Computed values

* ordered Sn0.5Ge0.125Si0.375 in R3m: GFN1-xTB (tight binding) (remark: without LO-TO splitting) highest phonon wavenumber at q = 0 (without LO–TO splitting) 364 1/cm